Simulation summary

Compound	System	Functional	Kinetic energy of Ni along the surface normal at t = 13.68 fs [eV]	Kinetic energy of Ni along the surface normal at t = 25.4 fs [eV]	Kinetic energy of Ni along the surface normal at t = 41.56 fs [eV]	Kinetic energy of Ni along the surface normal at t = 60.96 fs [eV]	Kinetic energy of Ni along the surface normal at t = 80.51 fs [eV]	Kinetic energy of Ni along the surface normal at t = 109.64 fs [eV]
pristine Ni(110)	recoil ejection of Ni from the surface, outermost Ni atom (7 Ni–Ni bonds to the surface) given a recoil energy of 5.728 eV along the outward normal, 0.68 nm² cell, 0 K, single trajectory	r²SCAN molecular dynamics	4.88	3.90	2.78	1.87	1.29	0.79